DD-PBE0 on HSE06 geometries run on wurtzite ZnO in P63mc, vanadium substitutional on Zn, charge +1, spin 1, about C3v symmetry, nucleus: Zn with 4 O at 1.96 to 2.02 Å, 3.26 Å from the atom with the most spin, mean of 3 alike (remark: the isotropic part lacks core polarization) finished: a_iso(⁶⁷Zn) = 2.22 MHz, ⁶⁷Zn anisotropic hyperfine constant b (A∥ = a + 2b) = 0.16 MHz